Computed values

Crystal & Space group & System & Theory & Calculated energy band gap [eV] \\
\hline
LuSH & #194 & - & MVS & 2.6 \\
La$_{2}$AgCd$_{3}$ & #187 & in the unit cell of La$_{2}$AgIn$_{3}$ & r²SCAN & 0.0 \\
magnesium selenate & #82 & (001) in-plane biaxial strain of -1.5% & HSE06 & 6.3 \\
MgCdSeTe & #160 & pressurized to 1 GPa & HSE06 & 1.8 \\
Ba$_{3}$La$_{3}$AlGa$_{2}$Si$_{3}$ & #5 & in the unit cell of Ca$_{3}$La$_{3}$AlGa$_{2}$Si$_{3}$ & HSEsol & 0.0 \\
Ag4SiGeTe6 & Cm & - & HSE06 & 0.0 \\
strontium aluminosilicate & #147 & in the unit cell of BaAl$_{2}$Si$_{2}$O$_{8}$ & HSE06 & 6.5 \\
TaMo & #67 & - & PBEsol & 0.0 \\